{"formula": "NbSi", "sg": "P2₁3, #198", "xc": "GGA-PBEsol", "electron-phonon coupling constant λ": 0.744, "electrons' mean free path at 300 K [nm]": 4.445}
{"formula": "V₄CN₃", "sg": "Cmm2, #35", "case": "at the lattice parameters of Ta₄CN₃", "xc": "r²SCAN", "remark": "doubtful", "electron-phonon coupling constant λ": 1.073, "electrons' mean free path at 300 K [nm]": 0.886}
{"formula": "ordered W₀.₅Mo₀.₅Al", "sg": "Pm, #6", "case": "at the lattice parameters of WMoNi₂", "xc": "r²SCAN", "electron-phonon coupling constant λ": 0.381, "electrons' mean free path at 300 K [nm]": 9.072}
{"formula": "Al₅Sn", "sg": "Cmmm, #65", "case": "at the lattice parameters of Al₅Ge", "xc": "r²SCAN", "electron-phonon coupling constant λ": 0.459, "electrons' mean free path at 300 K [nm]": 17.88}
{"formula": "IrPd₇", "sg": "Fm3̄m, #225", "xc": "r²SCAN", "electron-phonon coupling constant λ": 0.351, "electrons' mean free path at 300 K [nm]": 5.049}
{"formula": "IrNi", "sg": "Pmmn, #59", "case": "at the lattice parameters of IrRh", "xc": "r²SCAN", "electron-phonon coupling constant λ": 0.375, "electrons' mean free path at 300 K [nm]": 3.915}
{"formula": "Ru₂Rh", "sg": "C2/c, #15", "case": "at the lattice parameters of Ru₂Ni", "xc": "GGA-PBEsol", "electron-phonon coupling constant λ": 0.305, "electrons' mean free path at 300 K [nm]": 10.47}
{"formula": "HfNiTi₂Si₄", "sg": "Pm, #6", "xc": "r²SCAN", "electron-phonon coupling constant λ": 0.631, "electrons' mean free path at 300 K [nm]": 2.702}
{"formula": "fcc iridium", "sg": "Fm3̄m, #225", "case": "uniaxially strained by +1.6% along [110], zero transverse strain", "xc": "GGA-PBEsol", "electron-phonon coupling constant λ": 0.416, "electrons' mean free path at 300 K [nm]": 8.529, "lab value": "unstrained Ir (Fm-3m): electron–phonon coupling constant 0.34 (by McMillan's formula, from Tc and Debye temperature with mu* = 0.13)"}
{"formula": "Ti3Ru4Al", "sg": "Pmmm", "xc": "GGA-PBEsol", "electron-phonon coupling constant λ": 0.133, "electrons' mean free path at 300 K [nm]": 23.27}
{"formula": "B1 niobium carbide", "case": "ε_biax = +2% in the (110) plane, all other strains zero", "xc": "GGA-PBEsol", "electron-phonon coupling constant λ": 0.953, "electrons' mean free path at 300 K [nm]": 3.207, "lab value": "unstrained NbC (NaCl type, Fm-3m): electron–phonon coupling constant 0.7 (by McMillan's formula, derived from measured Tc and Debye temperature)"}
{"formula": "VMoP₂", "sg": "Pmc2₁, #26", "case": "superlattice period 2 + 2", "xc": "GGA-PBEsol", "electron-phonon coupling constant λ": 0.250, "electrons' mean free path at 300 K [nm]": 7.579}
{"formula": "MgAl3", "sg": "Pm-3m", "xc": "r²SCAN", "electron-phonon coupling constant λ": 0.390, "electrons' mean free path at 300 K [nm]": 19.44}
{"formula": "TiIrCuAl", "sg": "F4̄3m, #216", "xc": "r²SCAN", "electron-phonon coupling constant λ": 0.817, "electrons' mean free path at 300 K [nm]": 1.994}
{"formula": "VMo", "sg": "Pm3̄m, #221", "xc": "GGA-PBEsol", "electron-phonon coupling constant λ": 0.304, "electrons' mean free path at 300 K [nm]": 12.27}
{"formula": "Ru₂RhNiAl₄", "sg": "Pmm2, #25", "case": "-2% uniaxial deformation along [100]", "xc": "r²SCAN", "electron-phonon coupling constant λ": 0.099, "electrons' mean free path at 300 K [nm]": 37.29}
{"formula": "Ag₃CuAu₂Sn₂", "sg": "Amm2, #38", "case": "at the lattice parameters of Ag₃CuNi₂Sn₂", "xc": "GGA-PBEsol", "electron-phonon coupling constant λ": 0.271, "electrons' mean free path at 300 K [nm]": 15.75}
{"formula": "AgSb", "sg": "P2₁/m, #11", "xc": "GGA-PBEsol", "electron-phonon coupling constant λ": 1.011, "electrons' mean free path at 300 K [nm]": 5.455}
{"formula": "ordered BaGa₁.₅Al₀.₅", "sg": "Cm, #8", "xc": "GGA-PBEsol", "electron-phonon coupling constant λ": 0.634, "electrons' mean free path at 300 K [nm]": 3.734}
{"formula": "Ru3Rh", "sg": "Pmm2", "xc": "GGA-PBEsol", "electron-phonon coupling constant λ": 0.443, "electrons' mean free path at 300 K [nm]": 7.033}
{"formula": "Hf2NbVN2", "sg": "Pm", "xc": "r²SCAN", "electron-phonon coupling constant λ": 0.283, "electrons' mean free path at 300 K [nm]": 6.718}
{"formula": "SrAg2GaAl", "sg": "Imm2", "case": "on the lattice of SrAg2GaSn", "xc": "GGA-PBEsol", "electron-phonon coupling constant λ": 0.844, "electrons' mean free path at 300 K [nm]": 4.581}
{"formula": "TaMoCN", "sg": "Pmm2", "xc": "GGA-PBEsol", "remark": "doubtful", "electron-phonon coupling constant λ": 0.090, "electrons' mean free path at 300 K [nm]": 34.35}
{"formula": "Ta3Ag", "sg": "Cmmm", "xc": "GGA-PBEsol", "electron-phonon coupling constant λ": 0.567, "electrons' mean free path at 300 K [nm]": 5.292}